Simulation summary

crystal & symmetry & functional & volume [Å³ per atom] \\
\hline
Ga$_3$AlN$_2$As$_2$ & P3m1, #156 & r²SCAN & 16.7 \\
silver cadmium zirconium sulfide (Ag$_2$CdZrS$_4$) & I-42m, #121 & PET-MAD-S 1.6 (machine-learned potential) & 24.6 \\